DFT results

orthorhombic BiGeY (Cmcm, No. 63), (0 0 1) surface plane, 12.4 Å film
functional: r²SCAN+rVV10+SOC
remark: doubtful: it includes the strain energy of another functional's geometry
surface energy per unit area: 0.77 J/m^2

tetragonal BaCaZn (P4/mmm, No. 123)
functional: DFT-LDA
cell volume per atom: 31.5 Å3/atom

orthorhombic MnNiGe (Pnma), (010) surface, 3.6 Å film
functional: GGA-PBEsol
remark: doubtful: this method may have relaxed the cell to another structure than the given one
WF: 4.68 eV

tetragonal K2Se4TlV (I-42m, No. 121), (1 0 0) surface plane, 7.8 Å film
functional: HSE
E_vac − E_VBM: 6.04 eV